Computed values

Crystal, Symmetry, Method, Calculated band gap Eg [eV]
B2 Fe1 Pt3, "Fmm2, #42", PBEsol+DMFT, 0.0